compound, symmetry, case, method, remark, result
cubic CsSnBr3, Pm-3m, -, PET-MAD-S 1.6+D3(BJ) (machine-learned potential), -, shear modulus (Hill average) 9.91 GPa; Young's modulus (Hill average) 25.98 GPa; elastic constant C11 51.58 GPa; elastic constant C12 8.56 GPa; elastic constant C44 5.55 GPa; Poisson's ratio (Hill average) 0.311
ordered MnGa0.75Al0.25, Pmmm, -, MACE-MPA-0 (machine-learned potential), without LO-TO splitting, highest zone-center phonon frequency 277 cm-1
TaW5N6, Pm, +0.8% (001) biaxial strain, PET-OMat-S (machine-learned potential), -, "energy relative to the unstrained cell 2.125 meV/atom; mean in-plane stress, positive in tension 3.992 GPa"
Suzuki phase Na6MnCl8, -, -, PBEsol, doubtful, mean electron effective mass 6.79 m_e
ZrMo5N6, C2/m, -, r2SCAN, -, shortest distance from N to its first shell of neighbours 2.146 Å; longest distance from N to its first shell of neighbours 2.280 Å
HfGeO4, P4/mmm, -, TPSS, -, theoretical band gap 0.00 eV
LiTl3Ga3Bi, P4mm, -, revPBE+D3(BJ), doubtful, density of states within about 0.2 eV of the Fermi level 0.254 states/eV per atom
Pr2TiAlO6, R-3, uniaxial strain ∥ [0001]: +0.5%, r2SCAN, -, largest spin moment on one atom 2.141 μB
SmLa, R-3m, -, PBEsol, -, volume 33.3 Å³/atom
V3Sb2Se3, P-62m, uniaxial strain ∥ [0001]: +2.4%, PBEsol, -, "density of states within about 0.2 eV of the Fermi level 0.789 states/eV per atom; spin polarisation near the Fermi level 56.15 %; largest spin moment on one atom 1.211 μB; energy relative to the unstrained cell 2.278 meV/atom; uniaxial stress, positive in tension 1.530 GPa"
PdNi6Al, P4/mmm, -, PBEsol, -, lattice constant a 3.562 Å; lattice constant c 7.069 Å; density 8.991 g/cm³; mean distance to the nearest neighbour 2.486 Å
ZrWMnOs, I-4m2, -, PET-OMat-S (machine-learned potential), -, formation energy -0.09 eV/atom